First-principles data

r²SCAN predicts that Mo4ZnC2P (space group P-6m2) (on the lattice of Nb4ZnC2P) (remark: doubtful) has a room-temperature resistivity of 103.1 uOhm cm.
r²SCAN gives CaZnGe (space group P63/mmc) (on the lattice of CaZnSi) (remark: doubtful) a room-temperature resistivity of 90.9 uOhm cm.